Calculated properties

Compound & Space group & Method & Remark & Electron effective mass m* [m_e] \\
\hline
Pb2MgSbAs & Cmc21 & mBEEF & doubtful & 0.40 \\